First-principles data

Crystal & Symmetry & System & Functional & Remark & Result & expt. \\
\hline
delta-titanium mononitride & - & - & DFT (r2SCAN) & - & DOS near EF (about ±0.2 eV) 0.409 states/eV per atom; mean carrier speed at the Fermi energy 7.267 10⁵ m/s; Hill-averaged shear modulus GH 202.8 GPa; Young's modulus (Voigt–Reuss–Hill average) 495.6 GPa; elastic tensor component C11 621.4 GPa; elastic tensor component C12 135.3 GPa & shear modulus = 192 GPa (cubic), Young's modulus = 440 GPa, C11 = 631 GPa (cubic), C12 = 165 GPa (cubic) \\
orthorhombic BaSrTiSnO₆ & Pmm2 & - & RPBE & doubtful: it includes the strain energy of another functional's geometry & formation energy -2.39 eV per atom & - \\
Co3Ge2 & P-6m2 & - & DFT (PBE) & - & magnetic moment 0.39 μB per atom & - \\
monoclinic SiO₂ (silicon dioxide) & C2 & (001) biaxial strain, ε = +2% & DFT (PBE) & - & unit cell dimension a 7.817 Å; b 12.31 Å; unit cell dimension c 4.923 Å; volumetric mass density 1.855 g/cm^3; mean nearest-neighbor separation 1.633 Å; shortest bond length from O to its first coordination sphere 1.623 Å & unstrained SiO2 (amorphous, fused quartz): density = 2200 kg/m³ (298 K) \\
rutile TiO2 & P42/mnm & -0.8% uniaxial strain along [001] & PBE+D3(BJ)-ATM & - & mh* (harmonic average over directions) 3.491 m₀; strain-induced change in total energy 0.834 meV/atom; axial stress under uniaxial loading (tensile positive) -3.095 GPa & unstrained TiO2 (anatase, I41/amd): hole mass = 0.8 m_e \\
TiNbH4 & R-3m & - & DFT (PBEsol) & - & DOS near EF (about ±0.2 eV) 0.376 states/eV per atom & - \\
trigonal HfW₂Mo₃N₆ & P-3m1 & (11-20) biaxial strain, ε = +0.75% & PET-OMAD-S (machine-learned potential) & - & average volume per atom 10.2 Å^3/atom & - \\
monoclinic Y₂GeO₅ (yttrium oxyorthogermanate) & C2/c & (001) biaxial strain, ε = +1.6% & HSE06@PBE & - & calculated band gap Eg 5.64 eV & - \\
cubic perovskite PbMoO3 & Pm-3m & - & DFT-LDA & - & DOS near EF (about ±0.2 eV) 0.401 states/eV per atom & - \\
wurtzite GaSb & P63mc & - & WC & - & average volume per atom 28.6 Å^3/atom & - \\
orthorhombic W₂GeSiO₈ & Pmmm & strained +2.25% in shear between [001] and [100] & DFT (r2SCAN) & - & DOS near EF (about ±0.4 eV) 0.307 states/eV per atom & - \\
Hf2Ag & I4/mmm & +3% biaxial strain in the (001) plane & AM05 & - & average volume per atom 20.3 Å^3/atom & - \\
trigonal Sc₂InN₃ & P-3m1 & uniaxial [0001] strain of -2% & CHGNet 0.3.0+D3(BJ) (machine-learned potential) & - & strain-induced change in total energy 2.255 meV/atom; axial stress under uniaxial loading (tensile positive) -3.068 GPa & - \\
rhombohedral Fe₇O₈ & R-3m & uniaxial [0001] strain of -3% & DFT-LDA & - & magnetic moment 0.25 μB per atom & - \\
L12 Pd3Sn & Pm-3m & - & RPBE & without LO-TO splitting & ω_max(Γ) 181 cm^-1 & - \\
Mg6PAs3 & R-3m & - & DFT (PBEsol) & - & formation energy -0.45 eV per atom & - \\